Computed values

r2SCAN run on CuAu-ordered GaAs₀.₅Sb₀.₅, (001) plane strained biaxially by -1.2% finished: volume = 25.4 Å³ per atom
PBE run on orthorhombic MoSi₆W₂ [#69], +0.8% strain applied along the [010] axis finished: lattice constant a = 4.554 Å, lattice constant b = 7.933 Å, lattice constant c = 13.67 Å, density = 8.502 g/cm³, mean distance to the nearest neighbour = 2.622 Å, shortest distance from Si to its first shell of neighbours = 2.618 Å
PBEsol run on CoPd [P-6m2], -0.75% uniaxial strain along [0001] finished: mean transverse strain = 0.196 %
LAK run on tetragonal Br₆Cs₂SnZn [#87] finished: calculated smallest direct gap = 2.446 eV